First-principles data

r2SCAN meta-GGA run on AsBrGa2Se (space group Pmn21) (remark: or more) finished: hole mass in the heaviest direction = 50 mₑ
r²SCAN+rVV10 run on AuBaP (space group P213) finished: hole mass in the heaviest direction = 0.90 mₑ, holes' distance to the next band at their edge = 0.08 eV, electrons' least distance to the next band, among the states near their edge = 0.00 eV, holes' least distance to the next band, among the states near their edge = 0.00 eV, complexity factor of the holes = 12.7
r2SCAN meta-GGA run on BaCu2O2 (space group I41/amd) finished: hole mass in the heaviest direction = 4.26 mₑ, holes' distance to the next band at their edge = 0.15 eV, electrons' least distance to the next band, among the states near their edge = 0.65 eV, holes' least distance to the next band, among the states near their edge = 0.07 eV
r2SCAN meta-GGA run on AsBa2F2Mn2Sb (space group Pmma) (remark: or more) finished: hole mass in the heaviest direction = 50 mₑ
r²SCAN+rVV10 run on AgFeS2 (space group I-42d) finished: hole mass in the heaviest direction = 1.38 mₑ, holes' distance to the next band at their edge = 0.13 eV, electrons' least distance to the next band, among the states near their edge = 0.17 eV, holes' least distance to the next band, among the states near their edge = 0.03 eV
r²SCAN+rVV10 run on GaSSi (space group R-3m) finished: hole mass in the heaviest direction = 0.69 mₑ, holes' distance to the next band at their edge = 0.04 eV, electrons' least distance to the next band, among the states near their edge = 0.89 eV, holes' least distance to the next band, among the states near their edge = 0.00 eV, mean electron mass within the layers = 0.21 mₑ
r2SCAN meta-GGA run on TlBa2TaO6 (space group Fm-3m) finished: hole mass in the heaviest direction = 0.77 mₑ, holes' distance to the next band at their edge = 0.00 eV, electrons' least distance to the next band, among the states near their edge = 1.79 eV, holes' least distance to the next band, among the states near their edge = 0.00 eV, distance from the electrons' edge to the other spin's = 0.00 eV, distance from the holes' edge to the other spin's = 0.00 eV
r2SCAN meta-GGA run on Ba3O5Sc2Te (space group P4/mmm) (remark: or more) finished: hole mass in the heaviest direction = 50 mₑ
r²SCAN+rVV10 run on NbSeS2 (space group P-1) finished: hole mass in the heaviest direction = 5.80 mₑ, holes' distance to the next band at their edge = 0.80 eV, electrons' least distance to the next band, among the states near their edge = 0.06 eV, holes' least distance to the next band, among the states near their edge = 0.35 eV, distance from the electrons' edge to the other spin's = 0.00 eV, distance from the holes' edge to the other spin's = 0.00 eV
r²SCAN+rVV10 run on CuScSrTe3 (space group Cmcm) finished: hole mass in the heaviest direction = 0.98 mₑ, holes' distance to the next band at their edge = 0.09 eV, electrons' least distance to the next band, among the states near their edge = 0.15 eV, holes' least distance to the next band, among the states near their edge = 0.02 eV, limited density-of-states mass of the electrons = 0.76 mₑ
r2SCAN meta-GGA run on AgYS2 (space group I41md) finished: hole mass in the heaviest direction = 5.01 mₑ, holes' distance to the next band at their edge = 0.00 eV, complexity factor of the holes = 6.2
r2SCAN meta-GGA run on orthorhombic perovskite lanthanum chromite finished: hole mass in the heaviest direction = 6.35 mₑ, holes' distance to the next band at their edge = 0.00 eV, electrons' least distance to the next band, among the states near their edge = 0.00 eV, holes' least distance to the next band, among the states near their edge = 0.00 eV, distance from the electrons' edge to the other spin's = 0.00 eV, distance from the holes' edge to the other spin's = 0.00 eV
r²SCAN+rVV10 run on Hg3Rb2Se4 (space group P-1) finished: hole mass in the heaviest direction = 7.24 mₑ, holes' distance to the next band at their edge = 0.11 eV, electrons' least distance to the next band, among the states near their edge = 0.44 eV, holes' least distance to the next band, among the states near their edge = 0.00 eV
r2SCAN meta-GGA run on potassium arsenite (space group Pbcm) finished: hole mass in the heaviest direction = 7.96 mₑ, holes' distance to the next band at their edge = 0.01 eV, electrons' least distance to the next band, among the states near their edge = 0.00 eV, holes' least distance to the next band, among the states near their edge = 0.00 eV, mean mass of the heavier carrier = 7.21 mₑ, ratio of the heavier carrier's mean mass to the lighter one's = 3.10
r2SCAN meta-GGA run on GeO6SnSr2 (space group I4/m) finished: hole mass in the heaviest direction = 2.68 mₑ, holes' distance to the next band at their edge = 0.00 eV, electrons' least distance to the next band, among the states near their edge = 4.07 eV, holes' least distance to the next band, among the states near their edge = 0.00 eV, distance from the electrons' edge to the other spin's = 0.00 eV, distance from the holes' edge to the other spin's = 0.00 eV
r²SCAN+rVV10 run on IMg2Sb (space group R-3m) (remark: or more) finished: hole mass in the heaviest direction = 50 mₑ